Computed values

reaction Ru(tmm)(CO)3* + O* → Ru(tmm)(CO)2* + CO2* on Ru(0001), tmm: trimethylenemethane | harmonic transition-state theory on optB88-vdW//rev-vdW-DF2 (remark: the same calculation in rev-vdW-DF2 missed its lab check on barriers; only an estimate, as no saddle converged) | base-10 logarithm of the per-site forward rate constant in s⁻¹ at 200 °C and unit coverages: -3.5 | base-10 logarithm of the per-site forward rate constant in s⁻¹ at 300 °C and unit coverages: -0.6 | base-10 logarithm of the per-site forward rate constant in s⁻¹ at 400 °C and unit coverages: 1.3 | log10 of the site-normalized backward rate constant in s⁻¹ at unit coverages, 300 °C: 4.8
dissociation of CF3CO* into CF3* and CO* on the Rh(111) surface precovered with CO at 4.0 nm⁻², lateral cell area: 1.01 nm² | harmonic transition-state theory on r2SCAN+rVV10//rev-vdW-DF2 (remark: the same calculation in rev-vdW-DF2 missed its lab check on clean surfaces' barriers; the slab's lower magnetic state isn't used) | 200 °C forward rate constant, log10(k/s⁻¹): -1.4 | 300 °C forward rate constant, log10(k/s⁻¹): 1.2 | 400 °C forward rate constant, log10(k/s⁻¹): 3.1 | log10 of the site-normalized backward rate constant in s⁻¹ at unit coverages, 300 °C: -7.0
the reaction CH2CHCC* → CHCHCC* + H* on Al/Co-terminated CoAl(110) | harmonic transition-state theory on r2SCAN+rVV10//rev-vdW-DF2 (remark: the same calculation in rev-vdW-DF2 missed its lab check on barriers; the slab's lower magnetic state isn't used) | 200 °C forward rate constant, log10(k/s⁻¹): 12.1 | 300 °C forward rate constant, log10(k/s⁻¹): 12.3 | 400 °C forward rate constant, log10(k/s⁻¹): 12.5 | log10 of the site-normalized backward rate constant in s⁻¹ at unit coverages, 300 °C: 7.4
cyclo[CCHCHCHCH]_ads → cyclo[CCCHCHCH]_ads + H_ads at the Al/Ir-terminated IrAl(110) surface | harmonic transition-state theory on rev-vdW-DF2 (remark: this method missed its lab check on barriers) | 200 °C forward rate constant, log10(k/s⁻¹): 9.2 | 300 °C forward rate constant, log10(k/s⁻¹): 9.9 | 400 °C forward rate constant, log10(k/s⁻¹): 10.4 | log10 of the site-normalized backward rate constant in s⁻¹ at unit coverages, 300 °C: 5.1
the reaction BHBr2* → BBr2* + H* on W(110) | harmonic transition-state theory on r2SCAN+rVV10//rev-vdW-DF2 (remark: the same calculation in rev-vdW-DF2 missed its lab check on barriers) | 200 °C forward rate constant, log10(k/s⁻¹): 9.2 | 300 °C forward rate constant, log10(k/s⁻¹): 10.0 | 400 °C forward rate constant, log10(k/s⁻¹): 10.6 | log10 of the site-normalized backward rate constant in s⁻¹ at unit coverages, 300 °C: 9.0 | log10 γ at 300 °C, γ = reaction probability per gas-surface collision: 0.0
the reaction cyclo[C(CH2CH3)CH2CH2CH2CH2CH2]* → cyclo[C(CH2CH3)CH2CH2CH2CH2CH]* + H* on Mo(110) | harmonic transition-state theory on r2SCAN+rVV10//rev-vdW-DF2 (remark: the same calculation in rev-vdW-DF2 missed its lab check on barriers) | 200 °C forward rate constant, log10(k/s⁻¹): 12.0 | 300 °C forward rate constant, log10(k/s⁻¹): 12.3 | 400 °C forward rate constant, log10(k/s⁻¹): 12.5 | log10 of the site-normalized backward rate constant in s⁻¹ at unit coverages, 300 °C: 3.9
dissociation of adsorbed SiBrCl2 into SiCl2* and Br* on Si-terminated Mo3Si(110) | harmonic transition-state theory on optB88-vdW//rev-vdW-DF2 (remark: the same calculation in rev-vdW-DF2 missed its lab check on barriers) | 200 °C forward rate constant, log10(k/s⁻¹): 10.3 | 300 °C forward rate constant, log10(k/s⁻¹): 10.7 | 400 °C forward rate constant, log10(k/s⁻¹): 11.0 | log10 of the site-normalized backward rate constant in s⁻¹ at unit coverages, 300 °C: 11.2
the reaction Ir(acac)(CO)2* + O* → Ir(CH3C(O)CC(CH3)O)(CO)2* + OH* on Ir(211), acac: acetylacetonate | harmonic transition-state theory on optB88-vdW//rev-vdW-DF2 (remark: the same calculation in rev-vdW-DF2 missed its lab check on barriers) | base-10 logarithm of the per-site forward rate constant in s⁻¹ at 200 °C and unit coverages: -10.1 | base-10 logarithm of the per-site forward rate constant in s⁻¹ at 300 °C and unit coverages: -6.1 | base-10 logarithm of the per-site forward rate constant in s⁻¹ at 400 °C and unit coverages: -3.3 | log10 of the site-normalized backward rate constant in s⁻¹ at unit coverages, 300 °C: -7.2
the reaction SiH2I2* → SiH2I* + I* on Si-terminated CoSi2(111) precovered with 16.1 Si per nm², 1.12 nm² cell | harmonic transition-state theory on optB88-vdW//rev-vdW-DF2 (remark: the same calculation in rev-vdW-DF2 missed its lab check on clean surfaces' barriers) | 200 °C forward rate constant, log10(k/s⁻¹): 7.2 | 300 °C forward rate constant, log10(k/s⁻¹): 8.1 | 400 °C forward rate constant, log10(k/s⁻¹): 8.7 | log10 of the site-normalized backward rate constant in s⁻¹ at unit coverages, 300 °C: -1.3 | log10 γ at 300 °C, γ = reaction probability per gas-surface collision: -3.6
SiI3OC(CH3)(CHC(CH3)(O))* → acac* + SiI3* on the Ru/Si-terminated (110) surface of CsCl-type RuSi, acac: acetylacetonate | harmonic transition-state theory on optB88-vdW//rev-vdW-DF2 (remark: the same calculation in rev-vdW-DF2 missed its lab check on barriers; a lower, chelated state may have been missed; it probably has a faster way to split; only an estimate, as no saddle converged) | 200 °C forward rate constant, log10(k/s⁻¹): 5.2 | 300 °C forward rate constant, log10(k/s⁻¹): 6.4 | 400 °C forward rate constant, log10(k/s⁻¹): 7.3
surface reaction MoO(OH)(a) → MoO2(a) + H(a) on the Si termination of hexagonal MoSi2(10-11) | harmonic transition-state theory on RPBE//rev-vdW-DF2 | 200 °C forward rate constant, log10(k/s⁻¹): 7.1 | 300 °C forward rate constant, log10(k/s⁻¹): 8.1 | 400 °C forward rate constant, log10(k/s⁻¹): 8.9 | log10 of the site-normalized backward rate constant in s⁻¹ at unit coverages, 300 °C: 4.6
dissociation of adsorbed Ti(CH3)Cl2 into adsorbed TiCl2 and CH3 on the Si-terminated C54 TiSi2(111) surface | harmonic transition-state theory on r2SCAN+rVV10//rev-vdW-DF2 (remark: the same calculation in rev-vdW-DF2 missed its lab check on barriers; a pose that displaces a surface atom is lower) | 200 °C forward rate constant, log10(k/s⁻¹): 13.0 | 300 °C forward rate constant, log10(k/s⁻¹): 13.1 | 400 °C forward rate constant, log10(k/s⁻¹): 13.1
the reaction Al(CH3CH(CH2)CH3)2Br* → Al(CH3CH(CH2)CH3)2* + Br* on Al-terminated Al3Ta(110) | harmonic transition-state theory on optB88-vdW//rev-vdW-DF2 (remark: the same calculation in rev-vdW-DF2 missed its lab check on barriers) | 200 °C forward rate constant, log10(k/s⁻¹): 10.1 | 300 °C forward rate constant, log10(k/s⁻¹): 10.6 | 400 °C forward rate constant, log10(k/s⁻¹): 10.9 | log10 of the site-normalized backward rate constant in s⁻¹ at unit coverages, 300 °C: 11.3 | log10 γ at 300 °C, γ = reaction probability per gas-surface collision: 0.0
surface reaction CH3CCH_ads → CH2CCH_ads + H_ads on single-crystal Cu(111) | harmonic transition-state theory on RPBE//rev-vdW-DF2 | 200 °C forward rate constant, log10(k/s⁻¹): -2.5 | 300 °C forward rate constant, log10(k/s⁻¹): 0.2 | 400 °C forward rate constant, log10(k/s⁻¹): 2.1 | log10 of the site-normalized backward rate constant in s⁻¹ at unit coverages, 300 °C: 7.0 | log10 γ at 300 °C, γ = reaction probability per gas-surface collision: -12.9
bond cleavage in CH2CH* yielding C2H2* + H* on ε-TaN(10-11) terminated by N atoms | harmonic transition-state theory on r2SCAN+rVV10//rev-vdW-DF2 (remark: the same calculation in rev-vdW-DF2 missed its lab check on barriers; the barrier may be too low, as DFT didn't follow the whole path) | 200 °C forward rate constant, log10(k/s⁻¹): 9.3 | 300 °C forward rate constant, log10(k/s⁻¹): 10.0 | 400 °C forward rate constant, log10(k/s⁻¹): 10.6 | log10 of the site-normalized backward rate constant in s⁻¹ at unit coverages, 300 °C: 1.6
the reaction Ni(CH2CHCH2)(Cp)* → Ni(cyclo[CCHCHCHCH])(CH2CHCH2)* + H* on Al/Ni-terminated NiAl(110) precovered with 3.2 I per nm², 0.94 nm² cell | harmonic transition-state theory on rev-vdW-DF2 (remark: this method missed its lab check on clean surfaces' barriers) | 200 °C forward rate constant, log10(k/s⁻¹): 4.1 | 300 °C forward rate constant, log10(k/s⁻¹): 5.5 | 400 °C forward rate constant, log10(k/s⁻¹): 6.5 | log10 of the reactive sticking probability at 300 °C, assuming no blocking by the layer: -5.8
surface reaction SiCl3_ads → SiCl2_ads + Cl_ads on single-crystal Ni(111) | harmonic transition-state theory on RPBE//rev-vdW-DF2 | 200 °C forward rate constant, log10(k/s⁻¹): 11.7 | 300 °C forward rate constant, log10(k/s⁻¹): 11.8 | 400 °C forward rate constant, log10(k/s⁻¹): 11.9 | log10 of the site-normalized backward rate constant in s⁻¹ at unit coverages, 300 °C: 6.9